| compound | case | theory | remark | back bonds broken per computational cell |
|---|---|---|---|---|
| clean Rh(111) surface after uptake of 1.3 I atoms/nm² | 0.75 nm^2 surface supercell | r2SCAN+rVV10 | its electronic state is in doubt; r2SCAN+rVV10's magnetism here may be an artefact | 0 |